Calculated properties

r²SCAN+rVV10 gives InMe3 adsorbed on Si(110), with one H on each top Si atom (molecularly adsorbed at 0.80 per nm²) a deformation energy of the surface of 0.01 eV, an adsorbate contribution to the deformation energy of 0.02 eV, an adsorbate-slab interaction energy, excluding deformation energies of -0.49 eV and an E_ads,nl (nonlocal dispersion part of the adsorption energy) of -0.27 eV.
r²SCAN+rVV10 gives SbBr3 adsorbed on the α-cristobalite SiO2 (101) surface (4.9 single silanols nm⁻²) (molecularly adsorbed at 0.61 per nm²) a deformation energy of the surface of 0.25 eV, an adsorbate contribution to the deformation energy of 0.05 eV, an adsorbate-slab interaction energy, excluding deformation energies of -1.00 eV, an E_ads,nl (nonlocal dispersion part of the adsorption energy) of -0.31 eV, a change in zero-point energy upon adsorption of 0.01 eV and a harmonic wavenumber of the highest-frequency adsorbate mode of 245 cm-1.